First-principles data

Tb₅Ge₃C(112̄0) (space group P6₃/mcm, No. 193) was studied in r²SCAN, where its surface energy per unit area equals 1.18 J m-2.
Ba₃YMg₄(1 1 1) (space group P4/mmm, No. 123) was studied in r²SCAN, where its surface energy per unit area equals 0.55 J m-2.